When a germanium vacancy near the interface of SiO2 with the (001) surface of relaxed Si0.25Ge0.75 (2.1 Å into Si0.25Ge0.75 from interface no. 2, site having 2 Ge and 2 Si atoms as bonding partners) is calculated with DFT-r2SCAN (remark: one site in one model; one charge is only metastable; the carrier is trapped on other atoms nearby; not converged with the cell's size; the same calculation in HSE06 missed its lab check), the (0/-1) charge transition level above the VBM of Si0.25Ge0.75 is -0.01 eV.